First-principles data

compound	case	theory	remark	shift of the vacuum level from the unmodified surface (against the potential deep in the slab) [eV]
initially bare rutile GeO2(110), after replacing 3.7 O per nm² by S	1.07 nm² cell	RPBE//r2SCAN+rVV10	a rebuilt layer, which a real surface needn't reach; sensitive to the slab's thickness	-0.10